{"formula": "O vacancy with 2 added H atoms near the amorphous SiO2/amorphous InGaZnO4 interface", "case": "0.3 Å into the a-SiO2 from interface 1", "xc": "HSE06 hybrid DFT", "remark": "one site in one model; shallow levels aren't counted; the passivant doesn't stay bonded at the defect; its depth differs with its charge", "equilibrium charge state for E_F = E_VBM of a-InGaZnO4 [e]": 4, "charge state of lowest formation energy at the conduction band minimum of amorphous InGaZnO4 [e]": 2}